Simulation summary

Formula  Symmetry  System  Theory  Remark  Result
Mo  Im-3m, No. 229  solute Ti atoms  RPBE on r2SCAN geometries  the same calculation in r2SCAN missed its lab check on differences between solutes  equilibrium E_a for diffusion via vacancies, from the ground-state site 4.11 eV
CH2CCH2 adsorbed on Co(0001)  -  -  optB88-vdW//rev-vdW-DF2  the same calculation in rev-vdW-DF2 missed its lab check; the program warned about an electronic state  surface binding energy of the adsorbate, E_b (negative if bound) -1.66 eV; formation energy referenced to gas-phase CH4 and H2 2.98 eV
gaseous Nb(OEt)⁻  -  quartet, anion of: ethoxoniobium  ωB97M-V//ωB97X-D3(BJ)  -  sextet–quartet electronic energy gap, E(sextet) − E(quartet) 0.44 eV
vacuum-separated HfO2 (001) slab containing 6 cation layers and constructed from the monoclinic structure (space group P21/c)  -  2×1 in-plane supercell, unpassivated  one-shot HSE06 on r2SCAN+rVV10 orbitals and geometries  not checked against measurements; the k-mesh can miss a band edge  E_ea relative to the bulk conduction-band edge (mean of both sides) 2.76 eV
oxidative addition W(CO)5(g) + CH3CH2I(g) → W(C2H5)I(CO)5(g)  -  -  transition-state theory with Eckart tunneling on r2SCAN-D4//ωB97X-D3(BJ)  the same calculation in ωB97M-V missed its lab check on rates; may be far slower at low pressure; backside and radical paths weren't searched  log10 k at 100 °C (high-pressure limit, k in cm³ molecule⁻¹ s⁻¹) -20.6; log10 k at 200 °C (high-pressure limit, k in cm³ molecule⁻¹ s⁻¹) -19.4; log10 k at 300 °C (high-pressure limit, k in cm³ molecule⁻¹ s⁻¹) -18.6; log10 k at 400 °C (high-pressure limit, k in cm³ molecule⁻¹ s⁻¹) -18.0
the third transition state in the aqueous cleavage of the Si-Ge bond of Si(GeH3)F2-GeH3 (a cluster model of SiGe) by HF2⁻  -  3 further explicit waters, etchant at 1 mol/L, associative path; at this point: Si-Ge breaks  ωB97M-V/SMD//B3LYP-D4  -  Wiberg index of the scissile Si–Ge bond to the leaving group 0.18; central Si atomic charge (IAO) 1.66 e; q_IAO(leaving Ge) -0.29 e
TiAl  P4/mmm  randomly placed Al vacancies, 11.8 per 100 lattice sites, or 24% of the Al sites  PBEsol  the lattice partly rebuilt itself on relaxing; a cell changed shape, which a film might not allow  N(E_F) 0.96 states/(eV atom)
tetragonal (P42/nmc) HfO2 with Mn on 9.38% of the cation sites and compensating vacancies on 4.69% of the O sites  -  stress-free, one quasi-random Hf29Mn3O61 cell  PBEsol  the same calculation in r2SCAN+rVV10 missed its lab check; the polar phase is strongly distorted; the tetragonal cell is distorted, and is tetragonal only on average  relative energy with respect to the ferroelectric Pca2_1 phase -11.2 meV per formula unit